Calculated properties

When BaTl$_{2}$ (P6$_{3}$/mmc, #194) (after r2SCAN structural relaxation) is calculated with r2SCAN meta-GGA, the ρλ along the a axis at constant λ is 89.7 ×10⁻¹⁶ Ω m², the ρλ along the c axis at constant λ is 156 ×10⁻¹⁶ Ω m² and the resistivity-mean free path product ρλ in the constant-λ approximation (from the orientationally averaged conductivity) is 105 ×10⁻¹⁶ Ω m². When B2 IrAl (Pm$\bar{3}$m, #221) (after r2SCAN structural relaxation) is calculated with r²SCAN with spin–orbit coupling, the product of bulk resistivity and electron mean free path, ρ₀λ, for constant mean free path is 25.4 ×10⁻¹⁶ Ω m². We ran LAK on ScBe$_{5}$ (P6/mmm, #191) (after r2SCAN structural relaxation) and found that its ρλ along the a axis at constant λ is 11.9 ×10⁻¹⁶ Ω m², its ρλ along the c axis at constant λ is 11.6 ×10⁻¹⁶ Ω m² and its resistivity-mean free path product ρλ in the constant-λ approximation (from the orientationally averaged conductivity) is 11.8 ×10⁻¹⁶ Ω m². We ran LAK on Sr2Pd (Pnma) (r2SCAN structure, axes b < a < c) and found that its ρλ along the a axis at constant λ is 42.0 ×10⁻¹⁶ Ω m², its resistivity–mean free path product for transport along b, constant-λ approximation is 50.2 ×10⁻¹⁶ Ω m², its ρλ along the c axis at constant λ is 35.2 ×10⁻¹⁶ Ω m² and its resistivity-mean free path product ρλ in the constant-λ approximation (from the orientationally averaged conductivity) is 41.6 ×10⁻¹⁶ Ω m². We ran DFT (PBEsol) on CuAuSn (I4/mmm, #139) (after r2SCAN structural relaxation) and found that its ρλ along the a axis at constant λ is 9.41 ×10⁻¹⁶ Ω m², its ρλ along the c axis at constant λ is 15.5 ×10⁻¹⁶ Ω m² and its resistivity-mean free path product ρλ in the constant-λ approximation (from the orientationally averaged conductivity) is 10.8 ×10⁻¹⁶ Ω m². When CsCl-type ruthenium aluminide is calculated with DFT (PBEsol) (remark: not checked against measurements), the product of bulk resistivity and electron mean free path, ρ₀λ, for constant mean free path is 5.53 ×10⁻¹⁶ Ω m². We ran DFT (PBEsol) on Ti$_{5}$Ge$_{3}$ (P6$_{3}$/mcm, #193) (after r2SCAN structural relaxation) and found that its ρλ along the a axis at constant λ is 28.6 ×10⁻¹⁶ Ω m², its ρλ along the c axis at constant λ is 16.7 ×10⁻¹⁶ Ω m² and its resistivity-mean free path product ρλ in the constant-λ approximation (from the orientationally averaged conductivity) is 23.2 ×10⁻¹⁶ Ω m². We ran r²SCAN with spin–orbit coupling on C54 titanium disilicide (Fddd, #70) (a < b < c) (remark: not checked against measurements) and found that its ρλ along the a axis at constant λ is 10.7 ×10⁻¹⁶ Ω m², its resistivity–mean free path product for transport along b, constant-λ approximation is 12.1 ×10⁻¹⁶ Ω m², its ρλ along the c axis at constant λ is 14.0 ×10⁻¹⁶ Ω m² and its (ρ₀λ)_avg, average over transport directions, constant mean free path is 12.1 ×10⁻¹⁶ Ω m². When Lu5Si3 (P63/mcm) (r2SCAN structure) is calculated with LAK, the ρλ along the a axis at constant λ is 38.9 ×10⁻¹⁶ Ω m², the ρλ along the c axis at constant λ is 30.7 ×10⁻¹⁶ Ω m² and the resistivity-mean free path product ρλ in the constant-λ approximation (from the orientationally averaged conductivity) is 35.7 ×10⁻¹⁶ Ω m². We ran DFT (PBEsol) on La$_{3}$Te$_{4}$ (I$\bar{4}$3d, #220) (after r2SCAN structural relaxation) (remark: without dispersion, so weakly bound layers or chains may lie too far apart) and found that its product of bulk resistivity and electron mean free path, ρ₀λ, for constant mean free path is 29.5 ×10⁻¹⁶ Ω m². We ran DFT (PBEsol) on MoNi3 (Pmmn) (r2SCAN structure, axes a < c < b) and found that its ρλ along the a axis at constant λ is 20.0 ×10⁻¹⁶ Ω m², its resistivity–mean free path product for transport along b, constant-λ approximation is 4.83 ×10⁻¹⁶ Ω m², its ρλ along the c axis at constant λ is 29.0 ×10⁻¹⁶ Ω m² and its resistivity-mean free path product ρλ in the constant-λ approximation (from the orientationally averaged conductivity) is 10.3 ×10⁻¹⁶ Ω m². When LaAu (Cmcm, #63) (r2SCAN-relaxed structure, a < c < b) is calculated with r²SCAN with spin–orbit coupling, the ρλ along the a axis at constant λ is 16.0 ×10⁻¹⁶ Ω m², the resistivity–mean free path product for transport along b, constant-λ approximation is 19.6 ×10⁻¹⁶ Ω m², the ρλ along the c axis at constant λ is 18.9 ×10⁻¹⁶ Ω m² and the resistivity-mean free path product ρλ in the constant-λ approximation (from the orientationally averaged conductivity) is 18.0 ×10⁻¹⁶ Ω m². We ran TASK on purple plague (AuAl$_{2}$) (Fm$\bar{3}$m, #225) (remark: not checked against measurements) and found that its product of bulk resistivity and electron mean free path, ρ₀λ, for constant mean free path is 10.3 ×10⁻¹⁶ Ω m². When AlB2-type zirconium diboride (after r2SCAN structural relaxation) is calculated with r²SCAN with spin–orbit coupling, the ρλ along the a axis at constant λ is 22.3 ×10⁻¹⁶ Ω m², the ρλ along the c axis at constant λ is 24.6 ×10⁻¹⁶ Ω m² and the resistivity-mean free path product ρλ in the constant-λ approximation (from the orientationally averaged conductivity) is 23.0 ×10⁻¹⁶ Ω m². When AuCu3-type ScPd$_{3}$ is calculated with r2SCAN meta-GGA (remark: not checked against measurements), the product of bulk resistivity and electron mean free path, ρ₀λ, for constant mean free path is 12.0 ×10⁻¹⁶ Ω m². We ran LAK on PtIn (C2/m) (r2SCAN structure, axes b < c < a) and found that its resistivity-mean free path product ρλ in the constant-λ approximation (from the orientationally averaged conductivity) is 15.8 ×10⁻¹⁶ Ω m². We ran DFT (PBEsol) on Y$_{5}$Ge$_{4}$ (Cmce, #64) (crystal structure from r²SCAN, cell edges b, c, a in order of increasing length) and found that its ρλ along the a axis at constant λ is 131 ×10⁻¹⁶ Ω m², its resistivity–mean free path product for transport along b, constant-λ approximation is 25.4 ×10⁻¹⁶ Ω m², its ρλ along the c axis at constant λ is 23.5 ×10⁻¹⁶ Ω m² and its resistivity-mean free path product ρλ in the constant-λ approximation (from the orientationally averaged conductivity) is 33.5 ×10⁻¹⁶ Ω m². When Ca$_{2}$Pd$_{3}$Sb$_{4}$ (I4/mmm, #139) (after r2SCAN structural relaxation) is calculated with DFT (PBEsol), the ρλ along the a axis at constant λ is 14.6 ×10⁻¹⁶ Ω m², the ρλ along the c axis at constant λ is 63.8 ×10⁻¹⁶ Ω m² and the resistivity-mean free path product ρλ in the constant-λ approximation (from the orientationally averaged conductivity) is 19.7 ×10⁻¹⁶ Ω m². We ran r2SCAN meta-GGA on NaSn$_{5}$ (P$\bar{4}$2$_{1}$m, #113) (after r2SCAN structural relaxation) and found that its ρλ along the a axis at constant λ is 21.2 ×10⁻¹⁶ Ω m², its ρλ along the c axis at constant λ is 325 ×10⁻¹⁶ Ω m² and its resistivity-mean free path product ρλ in the constant-λ approximation (from the orientationally averaged conductivity) is 30.8 ×10⁻¹⁶ Ω m². When YZnGe (P6$_{3}$/mmc, #194) (after r2SCAN structural relaxation) is calculated with r2SCAN meta-GGA, the ρλ along the a axis at constant λ is 34.0 ×10⁻¹⁶ Ω m², the ρλ along the c axis at constant λ is 56.3 ×10⁻¹⁶ Ω m² and the resistivity-mean free path product ρλ in the constant-λ approximation (from the orientationally averaged conductivity) is 39.2 ×10⁻¹⁶ Ω m². We ran HSE06 hybrid DFT on YCuP$_{2}$ (P4/nmm, #129) (after r2SCAN structural relaxation) and found that its ρλ along the a axis at constant λ is 13.2 ×10⁻¹⁶ Ω m², its ρλ along the c axis at constant λ is 412 ×10⁻¹⁶ Ω m² and its resistivity-mean free path product ρλ in the constant-λ approximation (from the orientationally averaged conductivity) is 19.5 ×10⁻¹⁶ Ω m². When Li$_{2}$Pd (P6/mmm, #191) (after r2SCAN structural relaxation) is calculated with r2SCAN meta-GGA (remark: the lattice has imaginary phonons at 295 K in one or more functionals), the ρλ along the a axis at constant λ is 20.3 ×10⁻¹⁶ Ω m², the ρλ along the c axis at constant λ is 7.32 ×10⁻¹⁶ Ω m² and the resistivity-mean free path product ρλ in the constant-λ approximation (from the orientationally averaged conductivity) is 12.7 ×10⁻¹⁶ Ω m². We ran LAK on auricupride (Cu$_{3}$Au) (after r2SCAN structural relaxation) and found that its product of bulk resistivity and electron mean free path, ρ₀λ, for constant mean free path is 8.94 ×10⁻¹⁶ Ω m². When β-dimolybdenum nitride (after r2SCAN structural relaxation) is calculated with r2SCAN meta-GGA (remark: the lattice has imaginary phonons at 295 K in one or more functionals), the ρλ along the a axis at constant λ is 7.86 ×10⁻¹⁶ Ω m², the ρλ along the c axis at constant λ is 8.86 ×10⁻¹⁶ Ω m² and the resistivity-mean free path product ρλ in the constant-λ approximation (from the orientationally averaged conductivity) is 8.17 ×10⁻¹⁶ Ω m². When TiAl3-type HfGa$_{3}$ (after r2SCAN structural relaxation) is calculated with LAK, the ρλ along the a axis at constant λ is 14.5 ×10⁻¹⁶ Ω m², the ρλ along the c axis at constant λ is 16.4 ×10⁻¹⁶ Ω m² and the resistivity-mean free path product ρλ in the constant-λ approximation (from the orientationally averaged conductivity) is 15.1 ×10⁻¹⁶ Ω m². We ran DFT (PBEsol) on AgMo6S8 (R-3) (r2SCAN structure) and found that its ρλ along the a axis at constant λ is 38.0 ×10⁻¹⁶ Ω m², its ρλ along the c axis at constant λ is 28.2 ×10⁻¹⁶ Ω m² and its resistivity-mean free path product ρλ in the constant-λ approximation (from the orientationally averaged conductivity) is 34.0 ×10⁻¹⁶ Ω m². When Sr$_{2}$Pt$_{2}$In (C2/c, #15) (crystal structure from r²SCAN, cell edges b, c, a in order of increasing length) is calculated with DFT (PBEsol), the resistivity-mean free path product ρλ in the constant-λ approximation (from the orientationally averaged conductivity) is 33.9 ×10⁻¹⁶ Ω m². We ran r²SCAN with spin–orbit coupling on SrPd5 (P6/mmm) (r2SCAN structure) and found that its ρλ along the a axis at constant λ is 13.4 ×10⁻¹⁶ Ω m², its ρλ along the c axis at constant λ is 7.37 ×10⁻¹⁶ Ω m² and its resistivity-mean free path product ρλ in the constant-λ approximation (from the orientationally averaged conductivity) is 10.5 ×10⁻¹⁶ Ω m². We ran HSE06 hybrid DFT on Au$_{2}$TiAl (Fm$\bar{3}$m, #225) (after r2SCAN structural relaxation) (remark: the lattice has imaginary phonons at 295 K in one or more functionals) and found that its product of bulk resistivity and electron mean free path, ρ₀λ, for constant mean free path is 13.5 ×10⁻¹⁶ Ω m². We ran HSE06 hybrid DFT on Sr2GeN2 (Cmce) (r2SCAN structure, axes a < b < c) (remark: its Fermi surface is small, so slight doping could change this greatly; this method found a gap on its coarse mesh, which may be false) and found that its ρλ along the a axis at constant λ is 329 ×10⁻¹⁶ Ω m², its resistivity–mean free path product for transport along b, constant-λ approximation is 3070 ×10⁻¹⁶ Ω m², its ρλ along the c axis at constant λ is 911 ×10⁻¹⁶ Ω m² and its resistivity-mean free path product ρλ in the constant-λ approximation (from the orientationally averaged conductivity) is 673 ×10⁻¹⁶ Ω m². When monoclinic CoSb2 (P21/c) (r2SCAN structure, axes b < a < c) is calculated with r²SCAN with spin–orbit coupling (remark: its Fermi surface is small, so slight doping could change this greatly), the resistivity-mean free path product ρλ in the constant-λ approximation (from the orientationally averaged conductivity) is 162 ×10⁻¹⁶ Ω m². We ran r2SCAN meta-GGA on YCBr (C2/m, #12) (r2SCAN-optimized geometry with lattice parameters b < a < c) (remark: without dispersion, so weakly bound layers or chains may lie too far apart) and found that its resistivity-mean free path product ρλ in the constant-λ approximation (from the orientationally averaged conductivity) is 26.8 ×10⁻¹⁶ Ω m².